DFT results

Q: What does DD-PBE0 on HSE06 geometries give for indium-site molybdenum in c-indium(III) oxide (charge +1, spin 1, on the In site with 6 O at a mean 2.19 Å, about C2 symmetry, nucleus: In with 6 O at 2.12 to 2.30 Å, 3.39 Å from the atom with the most spin, mean of 2 alike)?
A: The indium-115 quadrupole coupling constant eQV_zz/h is -91.2 MHz and the spin density integrated over the atom's Voronoi cell is 0.006 electrons.